When amorphous In-Ga-Sn oxide (In:Ga:Sn = 1:1:1) is calculated with r2SCAN meta-GGA (remark: a learned potential made the glass; not checked against measurements), the mean coordination number of O is 3.17.
When amorphous indium-aluminum-zinc oxide with a cation ratio of In:Al:Zn = 3:1:2 is calculated with r2SCAN meta-GGA (remark: a learned potential made the glass; not checked against measurements), the mean coordination number of O is 3.63.
When amorphous indium-gallium-zinc oxide with a cation ratio of In:Ga:Zn = 1:1:4 is calculated with r2SCAN meta-GGA (remark: a learned potential made the glass), the mean coordination number of O is 3.71.
We ran r2SCAN meta-GGA on amorphous indium-gallium-zinc oxide with a cation ratio of In:Ga:Zn = 2:1:1 (remark: a learned potential made the glass) and found that its mean coordination number of O is 3.54.
When amorphous InGaZnO4 of low density (5.24 g/cm³) is calculated with r2SCAN meta-GGA (remark: a learned potential made the glass), the mean coordination number of O is 3.33.
When amorphous indium-gallium-zinc oxide with a cation ratio of In:Ga:Zn = 3:1:1 is calculated with r2SCAN meta-GGA (remark: a learned potential made the glass), the mean coordination number of O is 3.59.
When amorphous indium-hafnium-zinc oxide with a cation ratio of In:Hf:Zn = 3:1:2 is calculated with r2SCAN meta-GGA (remark: a learned potential made the glass; not checked against measurements), the mean coordination number of O is 3.74.